{"formula": "monoclinic SnGePb₃", "sg": "No. 8", "xc": "r2SCAN", "density of electronic states g(E) within roughly 0.2 eV on either side of the Fermi level [states/eV per atom]": 0.207}
{"formula": "tetragonal scandium orthotantalate (ScTaO₄)", "sg": "No. 119", "xc": "PBEsol", "theoretical bandgap energy [eV]": 2.67}
{"formula": "orthorhombic HfZr₂TiO₈", "sg": "No. 35", "case": "-3% isotropic strain within the (001) plane", "xc": "r2SCAN", "remark": "doubtful", "effective mass of electrons [m_e]": 1.50}
{"formula": "In5Sb3Bi2", "sg": "R3m", "xc": "PET-OMat-S (machine-learned potential)", "remark": "without LO-TO splitting", "top zone-centre optical mode [cm^-1]": 161}
{"formula": "Ga2PAs", "sg": "P3m1", "xc": "PBE", "shear modulus (VRH average) [GPa]": 44.83, "aggregate Young's modulus Y (VRH) [GPa]": 110.3, "elastic stiffness constant C11 [GPa]": 134.3, "elastic stiffness constant C12 [GPa]": 42.14, "elastic stiffness constant C13 [GPa]": 26.75}
{"formula": "tetragonal ordered Ga₀.₂Al₀.₈P", "sg": "No. 82", "xc": "AM05", "remark": "doubtful: it includes the strain energy of another functional's geometry", "heat of formation [eV per atom]": -0.50}
{"formula": "monoclinic LiCoF₄", "sg": "No. 14", "case": "+1% [100] uniaxial strain", "xc": "RPBE", "remark": "not the ground state", "theoretical bandgap energy [eV]": 0.15}
{"formula": "L12 Pd3Fe", "sg": "Pm-3m", "xc": "SevenNet-0 (machine-learned potential)", "longitudinal sound velocity vl (polycrystalline) [km/s]": 4.610, "polycrystalline transverse sound velocity [km/s]": 2.131, "Debye temperature from elastic constants [K]": 290.9}
{"formula": "cubic vanadium(II) selenide (VSe)", "sg": "No. 225", "case": "NaCl-type starting structure", "xc": "LDA", "remark": "not the ground state", "magnetization M [μ_B/atom]": 1.35}
{"formula": "rhombohedral lithium hexafluoroarsenate(V) (LiAsF₆)", "sg": "No. 148", "case": "keeping the LiPF₆ lattice", "xc": "HSE06@PBE", "theoretical minimum vertical band gap [eV]": 8.013}
{"formula": "trigonal HfSn₃S₂Se₆", "sg": "No. 156", "case": "+1.6% isotropic strain within the (0001) plane", "xc": "LDA", "theoretical bandgap energy [eV]": 0.37}
{"formula": "orthorhombic SnPbZrTiO₆", "sg": "No. 44", "case": "+1.2% isotropic strain within the (001) plane", "xc": "SCAN", "theoretical minimum vertical band gap [eV]": 2.331}
{"formula": "BaSrV2S6", "sg": "P-6m2", "xc": "SevenNet-l3i5 (machine-learned potential)", "wavenumber of the lowest-lying optical phonon at the Brillouin zone centre (negative if imaginary) [cm^-1]": -177.1}
{"formula": "monoclinic TaNbO₅", "sg": "No. 11", "case": "+2.4% [010] uniaxial strain", "xc": "PBE", "remark": "doubtful", "effective mass of electrons [m_e]": 0.42}
{"formula": "orthorhombic titanium monosilicide (TiSi)", "sg": "No. 65", "case": "+0.8% isotropic strain within the (010) plane", "xc": "PBEsol", "longest center-to-vertex distance in the Si coordination polyhedron [Å]": 2.787, "perpendicular strain ε⊥ along the (010) normal [%]": -1.050}
{"formula": "HgAsSe2", "sg": "R-3m", "xc": "PBE", "density of electronic states g(E) within roughly 0.2 eV on either side of the Fermi level [states/eV per atom]": 0.484, "average vF [10⁵ m/s]": 6.988}